First-principles data

| crystal | symmetry | case | method | remark | result |
|---|---|---|---|---|---|
| Si₄CGe₃ | P4̄m2 | - | GFN1-xTB (tight binding) | - | average DOS within approximately ±0.4 eV of the Fermi level 0.078 states/eV per atom |
| RhCo2Ni2Al5 | P4/mmm | (101) surface, 8.4 Å film | r2SCAN | doubtful | surface formation energy 2.54 J m⁻² |
| BaTeS₃ | Pnma | (001)-oriented surface, d_slab = 5.5 Å | SG4 | doubtful: it includes the strain energy of another functional's geometry | surface formation energy 0.23 J m⁻² |
| thallium platinum chloride (Tl₂PtCl₆) | Fm3̄m | (111)-oriented surface, d_slab = 22.4 Å | r2SCAN | - | E_vac − E_VBM 7.05 eV |
| ordered Mg₀.₇₅Zn₀.₂₅Te | Cm | - | HSEsol | - | electron effective mass m* 0.18 mₑ |
| magnesium zinc oxide (MgZn₂O₃) | P3̄m1 | manganese substitutional on zinc (Mn_Zn) (site 2 of 2), 1-in-16 replacement | PBEsol | - | total magnetization of the cell 4.938 μ_B; maximum site-projected spin moment 4.184 μ_B |
| SnSi₂Ge₃ | P4̄m2 | neutral vacancy on the germanium sublattice (V_Ge) (site 4 of 4), 24-atom supercell, referenced to the pure elements | HSE06 | doubtful: it includes the strain energy of another functional's geometry | E_form 1.65 eV |
| Ta3Mo | I4/mmm | (100) surface, 9.2 Å film | r2SCAN | - | surface formation energy 2.65 J m⁻² |
| tantalum tungsten carbide (Ta₆WC₇) | C2/m | neutral tungsten on the tantalum site (W_Ta) (site 1 of 3), 56-atom supercell | PBEsol | - | average DOS within approximately ±0.4 eV of the Fermi level 0.348 states/eV per atom |
| francium molybdenum chloride (Fr₂MoCl₆) | Fm3̄m | - | PBEsol | - | average DOS within approximately ±0.4 eV of the Fermi level 0.441 states/eV per atom; DOS spin polarization near EF 99.71 %; maximum site-projected spin moment 1.419 μ_B |
| Sb2S2Te | R3m | sheet, 1 layer | r²SCAN+D3(BJ) | doubtful | E_vac − E_VBM 5.09 eV |
| Fe-Pt-Pd-Ni compound Fe₂Pt₂PdNi₂ | C2/m | (100)-oriented surface, d_slab = 8.1 Å | r2SCAN | - | average DOS within approximately ±0.2 eV of the Fermi level 0.729 states/eV per atom; DOS spin polarization near EF -62.43 %; maximum site-projected spin moment 3.295 μ_B |